shorted metal-ferroelectric-metal structure of Pca2_1 ZrO2(111) with Ru(0001) as top and bottom electrodes, 6 cation planes thick, hcp Ru strained to fit the film, abrupt single-domain model, polarization counted from cubic fluorite, with 1/2 O added and 1/2 H added for each outermost cation at its top interface, polarized away from the top interface, at the interface that the polarization points away from; r2SCAN+rVV10 (remark: not checked against measurements); distance from the film's outermost cations to the electrode's first plane: 3.41 Å; buckling of the electrode's first plane: 0.25 Å; Bader charge of the nearer half of the electrode: 4.77 e/nm²; mean Bader charge of the film's outermost H: 0.16 e; mean Bader charge of the film's outermost O: -1.21 e; greatest height of the film's H beyond its outermost cations: 2.41 Å
gaseous MoCl3(NMe2), name: trichloro(dimethylamido)molybdenum; G0W0@ωB97X-D3(BJ)//ωB97X-D3(BJ) (remark: not checked against measurements); binding energy of occupied level 1 (counted from the highest, with levels of like energy grouped): 8.0 eV; binding energy of occupied level 2 (counted from the highest, with levels of like energy grouped): 8.7 eV; binding energy of occupied level 3 (counted from the highest, with levels of like energy grouped): 10.2 eV; binding energy of occupied level 4 (counted from the highest, with levels of like energy grouped): 10.9 eV; binding energy of occupied level 5 (counted from the highest, with levels of like energy grouped): 11.3 eV; binding energy of occupied level 6 (counted from the highest, with levels of like energy grouped): 11.7 eV
the gas-phase dissociative ionization e⁻ + SeMe(NEt2) → SeMe + NEt2⁺ (rearranged) + 2 e⁻; r2SCAN-D4//ωB97X-D3(BJ) (remark: not checked against measurements); thermochemical threshold energy at 0 K: 7.04 eV
trimethylsilylated α-cristobalite SiO2(101) (2.4 OSiMe3/nm², 2.4 OH/nm²), recoil ejection of OH from the surface, 7.402 eV of recoil energy imparted along the outward normal to the entire OH moiety, attached via 1 O–Si bond with its O lying 4.38 Å beneath the topmost atom, 1.63 nm² simulation cell, 0 K, single run; r2SCAN molecular dynamics; magnetic moment within the OH's atomic spheres (at 87.02 fs): 0.72 μB; magnetic moment within the OH's atomic spheres (at 109.52 fs): 0.75 μB; magnetic moment within the OH's atomic spheres (at 130.52 fs): 0.77 μB; magnetic moment within the OH's atomic spheres (at 153.02 fs): 0.76 μB; magnetic moment within the OH's atomic spheres (at 175.52 fs): 0.73 μB; magnetic moment within the OH's atomic spheres (at 198.02 fs): 0.72 μB
rutile TiO2 with 1 B_Ti and 1 H_i per 16-f.u. cell, lowest-energy arrangement identified, zero stress, space group P1, ideal rutile cell setting with a ≤ b; DFT-PBEsol (remark: not checked against measurements; the rutile cell can't hold a distortion that may lower it; the cell is polar, so this may be a frozen ferroelectric's response; undoped rutile TiO2 comes out much too soft; includes local shifts around the defects); ionic polarization from formal charges: 20.4 μC/cm²
outward migration of oxygen at Pd(111), 10.1 O/nm² adlayer (6 per cell), initial state: weakest-bound atom at its most stable site up to 2.15 Å deep, final state: at its most stable surface site, others adsorbed throughout; BEEF-vdW + harmonic transition-state theory on rescaled rev-vdW-DF2 geometries and vibrations (remark: not checked against measurements; a host atom moved far off its site; metastable, as a structure with a displaced host atom lies lower; the highest saddle may be that of a move along the surface; rough, as the saddle is mainly a motion of other atoms; the saddle leads to a state with another adatom moved); log10 of the rate constant in s⁻¹ (200 °C): 4.9; log10 of the rate constant in s⁻¹ (300 °C): 6.4; log10 of the rate constant in s⁻¹ (400 °C): 7.4
a single Au adatom at a B step (with a triangular microfacet) of Ti(0001); transition-state theory on r2SCAN+rVV10 with PBEsol's prefactor (remark: this method missed its lab check on barriers); rate per path of hopping along the step's foot (25 °C): 4.6e+06 s⁻¹; rate per path of hopping along the step's foot (100 °C): 5.5e+07 s⁻¹; rate per path of hopping along the step's foot (250 °C): 9.2e+08 s⁻¹; rate per path of hopping along the step's foot (400 °C): 4.4e+09 s⁻¹
α-quartz GeO2 in P3121, N on O's site next to N on O's site, charge +1, spin 1/2, about C1 symmetry, nucleus: Ge with 3 O at 1.72 to 1.74 Å and 1 N at 1.95 Å, 1.95 Å from the atom with the most spin; DFT-HSE06; quadrupole coupling eQVzz/h of ⁷³Ge: -47.4 MHz; field-gradient asymmetry η: 0.56; net spin on the atom (in its Voronoi cell): 0.000 electrons; net s spin on the atom (in its PAW sphere): -0.003 electrons; net p spin on the atom (in its PAW sphere): -0.006 electrons; net d spin on the atom (in its PAW sphere): 0.003 electrons